We ran HSE06 ΔSCF on r²SCAN geometries on a Zn atom (neighbours O at 1.98, 2.02 and 2.05 Å; H at 1.63 Å; nearest metal Ga at 2.90 Å; 1.63 Å from the defect) at interstitial H (charge -1; as H on metal; nearest metals Zn at 1.6 Å, Ga at 1.8 Å, In at 3.1 Å, In at 3.3 Å and In at 3.3 Å) in amorphous In-Ga-Zn oxide (In:Ga:Zn = 3:1:1) (remark: not checked against measurements; a learned potential made the glass; usually not the lowest form at this charge; without the cell's charged background, about 0.2 eV higher per unit of positive charge) and found that its core-level Zn 2p binding-energy shift (relative to its element's mean in the defect-free film) is 0.04 eV. We ran HSE06 ΔSCF on r²SCAN geometries on a Zn atom (neighbours O at 2.04, 2.04, 2.04 and 2.39 Å; H at 1.64 Å; nearest metal Ga at 2.92 Å; 1.64 Å from the defect) at an O vacancy holding one H (charge -1; as H on metal; the missing O was bonded to 1 In, 1 Ga and 1 Zn; nearest metals Ga at 1.6 Å, Zn at 1.7 Å, In at 2.5 Å, Zn at 3.2 Å and Ga at 3.2 Å) in a-InGaZnO (In:Ga:Zn = 1:2:1) (remark: not checked against measurements; a learned potential made the glass; metals trap two of the electrons, and in HSE06 such forms are almost never as stable as charge +1; without the cell's charged background, about 0.2 eV higher per unit of positive charge) and found that its core-level Zn 2p binding-energy shift (relative to its element's mean in the defect-free film) is 0.09 eV. We ran r²SCAN ΔSCF on HSE06 geometries on a Zn atom (bonded to 3 O at 1.94 to 2.01 Å and 1 N at 2.01 Å; bonded to the added N; 2.3 Å into the amorphous InGaZnO4 from the interface) at N on O's site with added H (charge +6; 0.2 Å into the amorphous InGaZnO4 from the interface) in a stack of a-SiO2 on a-InGaZnO4 (model 2) (remark: atoms' shifts narrowly missed their lab check; one small model of the interface; includes a wider rearrangement of the stack; an unsure alignment) and found that its core-level Zn 2p binding-energy shift (relative to the same atom without the defect) is 1.29 eV. When a Zn atom (bonded to 4 O at 1.86 to 2.02 Å; 2.0 Å from the defect's centre; 1.9 Å into the amorphous In3GaZn2O8 from the interface) at N on O's site with added H (charge +5; spin moment 1 μB; 1.8 Å into the amorphous In3GaZn2O8 from the interface) in a stack of all-amorphous HfO2-on-In3GaZn2O8 stack is calculated with PBEsol ΔSCF on HSE06 geometries (remark: atoms' shifts narrowly missed their lab check; one small model of the interface; the mean of any spin-split line; includes a wider rearrangement of the stack; atoms move off their sites), the core-level Zn 2p binding-energy shift (relative to the mean line inside the amorphous In3GaZn2O8 without the defect) is 0.88 eV. We ran r²SCAN ΔSCF on a sulfur divacancy (V_S–V_S) in zinc-blende ZnS (charge -2, atom: Zn with 2 S at 2.41 to 2.52 Å and 2 Zn at 2.56 to 2.58 Å, 2.2 Å from the defect) (remark: such values missed their lab check, which had only other elements) and found that its core-level Zn 2p binding-energy shift (relative to the perfect crystal) is -1.06 eV, its initial-state part of the Zn 2p shift (relative to the perfect crystal) is -0.70 eV and its final-state (screening) part of the Zn 2p shift (relative to the perfect crystal) is -0.36 eV. When a Zn atom (neighbours O at 1.91, 1.95, 1.98 and 2.02 Å; nearest metal Zn at 2.66 Å; 3.19 Å from the defect) at an O vacancy (charge +2; the missing O was bonded to 2 In and 2 Zn; nearest metals In at 2.2 Å, Zn at 2.2 Å, In at 2.4 Å, Zn at 2.5 Å and Zn at 3.2 Å) in a-In-Zn-O (cation ratio In:Zn = 1:5) is calculated with HSE06 ΔSCF on r²SCAN geometries (remark: not checked against measurements; a learned potential made the glass; the structure isn't a minimum in HSE06; without the cell's charged background, about 0.2 eV higher per unit of positive charge), the core-level Zn 2p binding-energy shift (relative to its element's mean in the defect-free film) is 0.12 eV. We ran LAK ΔSCF on r²SCAN geometries on a Zn atom (neighbours O at 1.93, 1.94 and 2.05 Å; H at 1.62 Å; nearest metal Ga at 3.11 Å; 1.62 Å from the defect) at an O vacancy holding one H (charge -1; as H on metal; the missing O was bonded to 2 Ga and 1 Zn; nearest metals Ga at 1.5 Å, Ga at 1.7 Å, Zn at 2.3 Å, Ga at 3.2 Å and Ga at 3.3 Å) in a-InGaZnO (In:Ga:Zn = 1:3:2) (remark: not checked against measurements; a learned potential made the glass; metals trap two of the electrons, and in HSE06 such forms are almost never as stable as charge +1; without the cell's charged background, about 0.2 eV higher per unit of positive charge) and found that its core-level Zn 2p binding-energy shift (relative to its element's mean in the defect-free film) is -0.27 eV. We ran r²SCAN ΔSCF on a Zn atom (neighbours O at 1.98, 2.04, 2.11 and 2.14 Å; H at 1.69 Å; nearest metal In at 2.89 Å; 1.69 Å from the defect) at an O vacancy holding one H (charge -1; as H on metal; the missing O was bonded to 3 In and 1 Zn; nearest metals In at 2.1 Å, In at 2.1 Å, In at 2.4 Å, Zn at 2.4 Å and Zn at 3.0 Å) in amorphous InGaZnO4 (remark: not checked against measurements; a learned potential made the glass; it may ionize in a larger cell; metals trap two of the electrons, and in HSE06 such forms are almost never as stable as charge +1; without the cell's charged background, about 0.2 eV higher per unit of positive charge) and found that its core-level Zn 2p binding-energy shift (relative to its element's mean in the defect-free film) is -0.09 eV. When a Zn atom (neighbours O at 1.87, 1.88 and 1.96 Å; nearest metal Zn at 2.86 Å; 2.35 Å from the defect) at an O vacancy (charge +2; the missing O was bonded to 1 Ga and 2 Zn; nearest metals Zn at 2.1 Å, Zn at 2.3 Å, Ga at 2.9 Å, Zn at 3.1 Å and Zn at 3.2 Å) in a-InGaZnO (In:Ga:Zn = 1:1:4) is calculated with HSE06 ΔSCF on r²SCAN geometries (remark: not checked against measurements; a learned potential made the glass; without the cell's charged background, about 0.2 eV higher per unit of positive charge), the core-level Zn 2p binding-energy shift (relative to its element's mean in the defect-free film) is 0.75 eV. When a Zn atom (neighbours O at 1.93, 1.96, 2.05 and 2.08 Å; nearest metal Zn at 2.94 Å) in a-InGaZnO (In:Ga:Zn = 2:1:3) (melt-quench model no. 7, without defects) is calculated with r²SCAN ΔSCF (remark: not checked against measurements; a learned potential made the glass), the core-level Zn 2p binding-energy shift (relative to its element's mean in the defect-free film) is 0.03 eV. We ran HSE06 ΔSCF on r²SCAN geometries on a metal with a share of the trapped electrons at an O vacancy holding one H (charge -1; with two electrons trapped on metals) in a-Ga-Zn-O (cation ratio Ga:Zn = 2:1) (remark: not checked against measurements; a learned potential made the glass; without the cell's charged background, about 0.2 eV higher per unit of positive charge; some sites may ionize in a larger cell; some sites include a lasting rearrangement of the glass) and found that its core-level Zn 2p binding-energy shift (relative to its element's mean in the defect-free film, mean over 11 sites where that is Zn) is -0.16 eV, its core-level Zn 2p binding-energy shift (relative to its element's mean in the defect-free film, lowest of 11 sites where that is Zn) is -0.77 eV and its core-level Zn 2p binding-energy shift (relative to its element's mean in the defect-free film, highest of 11 sites where that is Zn) is 0.28 eV. We ran HSE06 ΔSCF on r²SCAN geometries on a Zn atom (neighbours O at 2.11, 2.11, 2.16 and 2.37 Å; H at 1.59 Å; nearest metal Zn at 2.75 Å; 1.59 Å from the defect) at interstitial H (charge -1; as H on metal; nearest metals Zn at 1.6 Å, Zn at 2.2 Å, Zn at 2.7 Å, In at 2.8 Å and Zn at 3.0 Å) in a-In-Zn-O (cation ratio In:Zn = 2:1) (remark: not checked against measurements; a learned potential made the glass; usually not the lowest form at this charge; includes a lasting rearrangement of the glass; without the cell's charged background, about 0.2 eV higher per unit of positive charge) and found that its core-level Zn 2p binding-energy shift (relative to its element's mean in the defect-free film) is 0.44 eV. When a Zn atom (neighbours O at 1.93, 2.04, 2.07, 2.22, 2.40 and 2.41 Å; nearest metal Ga at 2.98 Å) in amorphous Ga-Zn oxide (Ga:Zn = 5:1) (defect-free, quenched sample 3) is calculated with LAK ΔSCF on r²SCAN geometries (remark: not checked against measurements; a learned potential made the glass), the core-level Zn 2p binding-energy shift (relative to its element's mean in the defect-free film) is 0.12 eV. We ran r²SCAN ΔSCF on a Zn atom (with a share of the trapped electrons; neighbours O at 1.99, 2.04 and 2.09 Å; nearest metal Ga at 2.36 Å; 4.92 Å from the defect) at interstitial H (charge -1; as a hydroxyl; nearest metals Zn at 2.4 Å, Ga at 2.4 Å, Ga at 2.6 Å, Ga at 2.8 Å and Zn at 3.1 Å) in a-InGaZnO (In:Ga:Zn = 1:3:6) (remark: not checked against measurements; a learned potential made the glass; metals trap two of the electrons, and in HSE06 such forms are almost never as stable as charge +1; without the cell's charged background, about 0.2 eV higher per unit of positive charge) and found that its core-level Zn 2p binding-energy shift (relative to its element's mean in the defect-free film) is -0.05 eV. We ran LAK ΔSCF on r²SCAN geometries on a Zn atom (neighbours O at 1.89, 1.96, 1.99 and 2.00 Å; nearest metal Zn at 2.92 Å; 2.22 Å from the defect) at an O vacancy (charge +2; the missing O was bonded to 2 In and 2 Zn; nearest metals Zn at 2.2 Å, In at 2.5 Å, In at 2.6 Å, Zn at 2.7 Å and Zn at 3.1 Å) in a-In-Zn-O (cation ratio In:Zn = 1:2) (remark: not checked against measurements; a learned potential made the glass; without the cell's charged background, about 0.2 eV higher per unit of positive charge) and found that its core-level Zn 2p binding-energy shift (relative to its element's mean in the defect-free film) is 0.08 eV. When a Zn atom (bonded to 3 O at 1.86 to 1.91 Å; 2.9 Å from the defect's centre; 5.9 Å into the amorphous InGaZn4O7 from the interface) at an O vacancy (charge +2; 5.5 Å into the amorphous InGaZn4O7 from the interface) in a stack of all-amorphous HfO2-on-InGaZn4O7 stack is calculated with PBEsol ΔSCF on HSE06 geometries (remark: atoms' shifts narrowly missed their lab check; one small model of the interface; includes a wider rearrangement of the stack), the core-level Zn 2p binding-energy shift (relative to the mean line inside the amorphous InGaZn4O7 without the defect) is 1.03 eV, the initial-state part of the Zn 2p shift (relative to the mean line inside the amorphous InGaZn4O7 without the defect) is 1.16 eV and the final-state (screening) part of the Zn 2p shift (relative to the mean line inside the amorphous InGaZn4O7 without the defect) is -0.13 eV. We ran HSE06 ΔSCF on r²SCAN geometries on a Zn atom (neighbours O at 1.89, 1.95, 1.99 and 2.06 Å; nearest metal Ga at 2.82 Å) in a-Ga-Zn-O (cation ratio Ga:Zn = 1:1) (melt-quench model no. 8, without defects) (remark: not checked against measurements; a learned potential made the glass) and found that its core-level Zn 2p binding-energy shift (relative to its element's mean in the defect-free film) is 0.05 eV. When a Zn atom (bonded to 3 O at 1.93 to 2.10 Å and 1 N at 2.04 Å; bonded to the added N; 5.4 Å into the amorphous InGaZn4O7 from the interface) at N on O's site with added H (charge 0; 6.8 Å into the amorphous InGaZn4O7 from the interface) in a stack of all-amorphous Al2O3-on-InGaZn4O7 stack is calculated with r²SCAN ΔSCF on HSE06 geometries (remark: atoms' shifts narrowly missed their lab check; one small model of the interface; includes a wider rearrangement of the stack), the core-level Zn 2p binding-energy shift (relative to the same atom without the defect) is 0.32 eV. We ran r²SCAN ΔSCF on a Zn atom (neighbours O at 1.96, 1.99, 1.99 and 2.08 Å; nearest metal Zn at 2.94 Å; 2.26 Å from the defect) at an O vacancy (charge +2; the missing O was bonded to 2 In and 2 Zn; nearest metals In at 2.2 Å, Zn at 2.3 Å, Zn at 2.5 Å, In at 2.7 Å and Zn at 2.9 Å) in a-In-Zn-O (cation ratio In:Zn = 1:1) (remark: not checked against measurements; a learned potential made the glass; includes a lasting rearrangement of the glass; without the cell's charged background, about 0.2 eV higher per unit of positive charge) and found that its core-level Zn 2p binding-energy shift (relative to its element's mean in the defect-free film) is 0.39 eV. We ran HSE06 ΔSCF on r²SCAN geometries on a Zn atom (with a share of the trapped electrons; neighbours O at 1.88 and 1.99 Å; nearest metal Zn at 2.40 Å; 1.77 Å from the defect) at an O vacancy holding one H (charge -1; as H on metal; the missing O was bonded to 1 Ga and 3 Zn; nearest metals Zn at 1.8 Å, Zn at 1.9 Å, Zn at 1.9 Å, Ga at 2.3 Å and Zn at 3.2 Å) in a-Ga-Zn-O (cation ratio Ga:Zn = 1:2) (remark: not checked against measurements; a learned potential made the glass; metals trap two of the electrons, and in HSE06 such forms are almost never as stable as charge +1; without the cell's charged background, about 0.2 eV higher per unit of positive charge) and found that its core-level Zn 2p binding-energy shift (relative to its element's mean in the defect-free film) is -0.10 eV. When a Zn atom (bonded to 3 O at 1.84 to 2.02 Å; 2.2 Å from the defect's centre; 7.0 Å into the amorphous In3GaZn2O8 from the other interface) at an O vacancy (charge +2; 6.8 Å into the amorphous In3GaZn2O8 from the interface) in a stack of all-amorphous Al2O3-on-In3GaZn2O8 stack is calculated with HSE06 ΔSCF (remark: atoms' shifts narrowly missed their lab check; one small model of the interface; includes a wider rearrangement of the stack; an unsure alignment), the core-level Zn 2p binding-energy shift (relative to the mean line inside the amorphous In3GaZn2O8 without the defect) is 1.56 eV. We ran LAK ΔSCF on r²SCAN geometries on a Zn atom (with a share of the trapped electrons; neighbours O at 1.92 and 2.15 Å; nearest metal Zn at 2.45 Å; 2.73 Å from the defect) at interstitial H (charge -1; as a hydroxyl; nearest metals Ga at 2.4 Å, Zn at 2.6 Å, Zn at 2.7 Å, Zn at 2.8 Å and Zn at 2.8 Å) in a-Ga-Zn-O (cation ratio Ga:Zn = 1:5) (remark: not checked against measurements; a learned potential made the glass; metals trap two of the electrons, and in HSE06 such forms are almost never as stable as charge +1; includes a lasting rearrangement of the glass; without the cell's charged background, about 0.2 eV higher per unit of positive charge) and found that its core-level Zn 2p binding-energy shift (relative to its element's mean in the defect-free film) is 0.12 eV. When a Zn–Ge defect pair (Zn_Ga–Ge_Ga) in monoclinic gallium sesquioxide (charge 0, on the Ga site with 4 O at 1.84 to 1.87 Å, atom: Zn with 4 O at 1.90 to 1.97 Å, part of the defect) is calculated with HSE06 ΔSCF on r²SCAN geometries (remark: such values missed their lab check, which had only other elements), the core-level Zn 2p binding-energy shift (relative to Zn on Ga's site at charge -1) is 0.55 eV. We ran LAK ΔSCF on r²SCAN geometries on a Zn atom (neighbours O at 1.91, 1.91 and 2.09 Å; H at 1.64 Å; nearest metal Zn at 3.05 Å; 1.64 Å from the defect) at interstitial H (charge -1; as H on metal; nearest metals Zn at 1.6 Å, In at 1.9 Å, In at 2.8 Å, Ga at 3.1 Å and In at 3.4 Å) in a-InGaZnO (In:Ga:Zn = 3:2:1) (remark: not checked against measurements; a learned potential made the glass; usually not the lowest form at this charge; includes a lasting rearrangement of the glass; without the cell's charged background, about 0.2 eV higher per unit of positive charge) and found that its core-level Zn 2p binding-energy shift (relative to its element's mean in the defect-free film) is -0.08 eV. We ran LAK ΔSCF on r²SCAN geometries on a Zn atom (neighbours O at 1.98, 2.00, 2.06 and 2.35 Å; H at 1.68 Å; nearest metal Zn at 2.65 Å; 1.68 Å from the defect) at interstitial H (charge -1; as H on metal; nearest metals Zn at 1.7 Å, In at 1.9 Å, Zn at 2.6 Å, In at 3.2 Å and In at 3.3 Å) in a-InGaZnO (In:Ga:Zn = 5:1:3) (remark: not checked against measurements; a learned potential made the glass; usually not the lowest form at this charge; includes a lasting rearrangement of the glass; without the cell's charged background, about 0.2 eV higher per unit of positive charge) and found that its core-level Zn 2p binding-energy shift (relative to its element's mean in the defect-free film) is 0.16 eV. When a Zn atom (neighbours O at 1.86, 1.92, 1.98 and 2.29 Å; nearest metal Zn at 2.70 Å; 2.68 Å from the defect) at an O vacancy (charge +2; the missing O was bonded to 1 In and 2 Zn; nearest metals In at 2.2 Å, Zn at 2.7 Å, Zn at 2.8 Å, Zn at 2.8 Å and Zn at 3.0 Å) in a-InGaZnO (In:Ga:Zn = 5:1:6) is calculated with LAK ΔSCF on r²SCAN geometries (remark: not checked against measurements; a learned potential made the glass; includes a lasting rearrangement of the glass; without the cell's charged background, about 0.2 eV higher per unit of positive charge), the core-level Zn 2p binding-energy shift (relative to its element's mean in the defect-free film) is 0.47 eV. We ran r²SCAN ΔSCF on Si on Al's site next to Zn on Al's site in wurtzite AlN [P63mc] (charge 0, atom: Zn with 4 N at 2.00 to 2.08 Å, part of the defect) (remark: such values missed their lab check, which had only other elements) and found that its core-level Zn 2p binding-energy shift (relative to Zn on Al's site at charge -1) is 0.62 eV, its initial-state part of the Zn 2p shift (relative to Zn on Al's site at charge -1) is 0.61 eV and its final-state (screening) part of the Zn 2p shift (relative to Zn on Al's site at charge -1) is 0.01 eV. We ran PBEsol ΔSCF on r²SCAN geometries on Zn on Ga's site next to interstitial F in wurtzite GaN [P63mc] (charge 0, atom: Zn with 3 N at 1.93 to 1.99 Å, 1 F at 1.94 Å and 1 Ga at 2.73 Å, part of the defect) (remark: such values missed their lab check, which had only other elements) and found that its core-level Zn 2p binding-energy shift (relative to Zn on Ga's site at charge -1) is 1.04 eV. We ran HSE06 ΔSCF on r²SCAN geometries on a Zn atom (neighbours O at 1.92, 1.92, 1.97 and 1.99 Å; nearest metal Ga at 3.10 Å; 3.15 Å from the defect) at interstitial H (charge +1; as a hydroxyl; nearest metals Ga at 2.3 Å, In at 2.8 Å, Ga at 3.0 Å, Zn at 3.1 Å and Ga at 3.2 Å) in amorphous In-Ga-Zn oxide (In:Ga:Zn = 1:4:1) (remark: not checked against measurements; a learned potential made the glass; includes a lasting rearrangement of the glass; without the cell's charged background, about 0.2 eV higher per unit of positive charge) and found that its core-level Zn 2p binding-energy shift (relative to its element's mean in the defect-free film) is -0.27 eV. We ran LAK ΔSCF on r²SCAN geometries on a Zn atom (neighbours O at 1.92, 1.94 and 2.07 Å; H at 1.62 Å; nearest metal Zn at 2.73 Å; 1.62 Å from the defect) at an O vacancy holding one H (charge -1; as H on metal; the missing O was bonded to 1 In, 1 Ga and 2 Zn; nearest metals In at 2.0 Å, Zn at 2.0 Å, Zn at 2.1 Å, Ga at 2.2 Å and Zn at 3.4 Å) in a-InGaZnO (In:Ga:Zn = 1:1:2) (remark: not checked against measurements; a learned potential made the glass; metals trap two of the electrons, and in HSE06 such forms are almost never as stable as charge +1; without the cell's charged background, about 0.2 eV higher per unit of positive charge) and found that its core-level Zn 2p binding-energy shift (relative to its element's mean in the defect-free film) is 0.17 eV. We ran HSE06 ΔSCF on r²SCAN geometries on a Zn atom (neighbours O at 1.94, 1.94 and 2.06 Å; H at 1.58 Å; nearest metal Zn at 2.87 Å; 1.58 Å from the defect) at interstitial H (charge -1; as H on metal; nearest metals Zn at 1.6 Å, In at 2.0 Å, Zn at 2.7 Å, Zn at 2.8 Å and Zn at 3.1 Å) in amorphous In-Ga-Zn oxide (In:Ga:Zn = 4:2:3) (remark: not checked against measurements; a learned potential made the glass; usually not the lowest form at this charge; includes a lasting rearrangement of the glass; without the cell's charged background, about 0.2 eV higher per unit of positive charge) and found that its core-level Zn 2p binding-energy shift (relative to its element's mean in the defect-free film) is 0.08 eV. We ran LAK ΔSCF on r²SCAN geometries on a Zn atom (neighbours O at 1.91, 1.92, 2.00 and 2.03 Å; nearest metal Ga at 2.77 Å; 3.78 Å from the defect) at interstitial H (charge +1; as a hydroxyl; nearest metals Ga at 2.3 Å, In at 2.7 Å, In at 2.7 Å, In at 2.9 Å and In at 2.9 Å) in a-InGaZnO (In:Ga:Zn = 3:1:2) (remark: not checked against measurements; a learned potential made the glass; includes a lasting rearrangement of the glass; without the cell's charged background, about 0.2 eV higher per unit of positive charge) and found that its core-level Zn 2p binding-energy shift (relative to its element's mean in the defect-free film) is -0.02 eV.